Calculated properties

Crystal & Symmetry & Theory & Fermi-level DOS projected onto Pt 5d orbitals (per eV per Pt atom) & Fermi-level DOS projected onto In 5s orbitals (per eV per In atom) & Fermi-level DOS projected onto In 5p orbitals (per eV per In atom) & Fermi-level DOS projected onto B 2p orbitals (per eV per B atom) \\
\hline
B₂In₅Pt₆ & P-62m & r2SCAN & 0.15 & 0.061 & 0.21 & 0.11 \\